We ran DFT-r2SCAN on In substituting for Ge (site 1 of 7) in PbGe7 in P3m1 (1 in 28) and found that its mean density of states in a window of roughly ±0.4 eV centred on EF is 0.098 states/eV per atom.
When Pt₆Li₃Pd intermetallic in Pm, No. 6 is calculated with DFT (LDA), the mean density of states in a window of roughly ±0.4 eV centred on EF is 0.700 states/eV per atom.